DFT results

zircon-type yttrium chromate(V)
functional: vdW-DF-cx
density of states N(E) averaged over approximately EF ± 0.4 eV: 0.415 states/eV per atom
spin polarisation in the vicinity of the Fermi level: 92.52 %
highest spin moment of any atom: 0.847 μ_B